Calculated properties

At the r²SCAN level, tetragonal CuGdAs₂ [P4/nmm] shows a volume per atom of 19.0 Å3/atom.